DFT results

| crystal | space group | functional | hyperbolic window width [eV] | avg. Im ε_inter for λ from 800 to 2500 nm |
|---|---|---|---|---|
| ordered YIn₀.₅Ga₄.₅ | P4/mmm, No. 123 | r2SCAN meta-GGA | 0.00 | 90 |
| ordered Ta₂.₅Nb₂.₅Mo | C2/m, No. 12 | r2SCAN meta-GGA | 0.00 | 27 |
| Fe₃Ir | R3̄m, No. 166 | r2SCAN meta-GGA | 0.00 | 44 |
| Ca₂MgNi₄Ge₃ | P4̄m2, No. 115 | r2SCAN meta-GGA | 0.00 | 32 |
| Ca₄Ag₅Zn₂ | P2/m, No. 10 | r2SCAN meta-GGA | 0.00 | 33 |
| Ag₃Zn₂Al | P4/mmm, No. 123 | r2SCAN meta-GGA | 0.00 | 13 |
| Rh5Ga6 | Immm | r2SCAN meta-GGA | 0.00 | 26 |
| Cu₅InSi | P4/mmm, No. 123 | r2SCAN meta-GGA | 0.00 | 18 |
| CaPd2Bi3 | Pmc21 | r2SCAN+rVV10 | 0.00 | 50 |
| Sc₃Ni₃Zn₈ | Immm, No. 71 | r2SCAN meta-GGA | 0.00 | 51 |
| MgPd₃ | P6₃/mmc, No. 194 | r2SCAN meta-GGA | 0.00 | 34 |
| Nb₃IrN | Cmcm, No. 63 | r2SCAN meta-GGA | 0.00 | 52 |
| NiPd₃Sb₂ | Cmc2₁, No. 36 | r2SCAN meta-GGA | 0.00 | 44 |
| NiPd₄Cu | P4/mmm, No. 123 | r2SCAN meta-GGA | 0.00 | 46 |
| ordered Mg₁.₅Zn₃.₅Cu | R3̄m, No. 166 | r2SCAN meta-GGA | 0.00 | 68 |
| Hf4C2SbTe | P-6m2 | r2SCAN meta-GGA | 0.00 | 33 |
| Ag₂AuZn₆ | C2/m, No. 12 | r2SCAN meta-GGA | 0.00 | 30 |
| Ti₄SiN₂S | P6̄m2, No. 187 | r2SCAN meta-GGA | 0.00 | 37 |
| Sr3Ni2Ga3 | Cmcm | r2SCAN meta-GGA | 0.00 | 37 |
| Ca₅Pd₂Ag₂ | Cmce, No. 64 | r2SCAN meta-GGA | 0.00 | 35 |
| Ba2Cu5Zn12 | R-3m | r2SCAN meta-GGA | 0.00 | 66 |
| ScMgTl₂ | P4/mmm, No. 123 | r2SCAN meta-GGA | 0.00 | 46 |
| Li₃CuP₃ | C2/m, No. 12 | r2SCAN meta-GGA | 0.57 | 4.2 |
| Ba₃In₃Ga₈ | Immm, No. 71 | r2SCAN meta-GGA | 0.00 | 49 |